DFT results

A (001) slab of Ti4VCN4 in No. 71 (slab thickness = 22.3 Å) was studied in r2SCAN, where its D(E) averaged from about 0.2 eV below to about 0.2 eV above EF equals 0.422 states/eV per atom.

Within PBEsol, a (110) slab of HfTa2C3 in No. 139 (slab thickness = 4.5 Å) is found to have a D(E) averaged from about 0.2 eV below to about 0.2 eV above EF of 0.358 states/eV per atom.

Within LDA, a (001) slab of cubic ZrC (slab thickness = 11.8 Å) is found to have a D(E) averaged from about 0.2 eV below to about 0.2 eV above EF of 0.177 states/eV per atom.

Within SCAN, the (010) surface of Co2Ag2Al3 in Cm (4.3 Å film) is found to have a D(E) averaged from about 0.2 eV below to about 0.2 eV above EF of 1.312 states/eV per atom.

Within r2SCAN+rVV10, a (100) slab of LaIrSi3 in No. 107 (slab thickness = 8.5 Å) is found to have a D(E) averaged from about 0.2 eV below to about 0.2 eV above EF of 0.454 states/eV per atom.

InGaNSb in No. 156 was studied in r2SCAN, where its D(E) averaged from about 0.2 eV below to about 0.2 eV above EF equals 0.180 states/eV per atom.

Within LDA, a (11-20) slab of NiCo2Ge2 in No. 156 (slab thickness = 5.7 Å) is found to have a D(E) averaged from about 0.2 eV below to about 0.2 eV above EF of 1.077 states/eV per atom.

A (11-20) slab of PdPtF6 in No. 148 (slab thickness = 13.2 Å) was studied in PBEsol, where its D(E) averaged from about 0.2 eV below to about 0.2 eV above EF equals 0.865 states/eV per atom.